DFT results

Calculations on AlCl3/Ru(0001) with rev-vdW-DF2 (remark: some starts fell apart, so it may be short-lived) yield a shortest bond from adsorbate Al to surface Ru of 2.49 Å, a shortest bond from adsorbate Cl to surface Ru of 2.47 Å and a longest Al-Cl bond length within the adsorbate of 2.29 Å. Calculations on Al(N(CH3)2)2(Me-amd) adsorbed on Al-terminated RuAl(100) (Me-amd: N,N'-dimethylacetamidinate) with rev-vdW-DF2 yield a shortest bond from adsorbate Al to surface Ru of 2.53 Å, a shortest bond from adsorbate Al to surface Al of 2.64 Å, a shortest bond from adsorbate N to surface Al of 2.03 Å, a longest Al-N bond length within the adsorbate of 2.00 Å, a longest C-N bond length within the adsorbate of 1.47 Å and a C-C bond length within the adsorbate of 1.51 Å.